Calculated properties

Compound & Symmetry & Theory & Mean distance from Co to its 12 nearest neighbours [Å] \\
\hline
Nb$_3$Co$_8$ & No. 12 & GGA-PBE & 2.599 \\